[r2SCAN meta-GGA] KGa (Pnma): stiffness matrix element C11 = 27.2 GPa, stiffness matrix element C12 = -0.7 GPa, stiffness matrix element C13 = 11.2 GPa, stiffness matrix element C22 = 80.3 GPa, stiffness matrix element C23 = 1.4 GPa, stiffness matrix element C33 = 26.7 GPa